DFT results

We ran r2SCAN+rVV10 on Cd4Te2SeS (I-42m) and found that its average QTAIM charge of Cd is 0.74 e, its average QTAIM charge of Te is -0.61 e, its average QTAIM charge of Se is -0.82 e and its average QTAIM charge of S is -0.93 e.